We ran rev-vdW-DF2//r2SCAN+rVV10 on the reaction MoOF4 → MoF4* + O* on bare Mo(110) (1.12 nm² cell) (remark: not checked against measurements; a structure isn't fully relaxed) and found that its reaction energy (from the separated reactants to the adsorbed products) is -4.33 eV.
When the reaction CH2CCC* + O* → CHCCC* + OH* on Ru(0001) is calculated with r2SCAN+rVV10//rev-vdW-DF2 (remark: not checked against measurements), the reaction energy (each species adsorbed separately) is 0.61 eV.